Calculated properties

Within DD-PBE0 on HSE06 geometries, Zn on Ga's site next to a vacancy of As in zinc-blende GaAs [F-43m] (charge -1, spin 1/2, about Cs symmetry, nucleus: As with 4 Ga at 2.44 to 2.52 Å, 5.96 Å from the atom with the most spin, mean of 2 alike) (remark: this charge is never the stable one; the isotropic part lacks core polarization) is found to have a ⁷⁵As isotropic hyperfine coupling constant a$_{iso}$ of 117 MHz and a ⁷⁵As anisotropic HFCC (A∥ − A$_{iso}$)/2 of 6.92 MHz.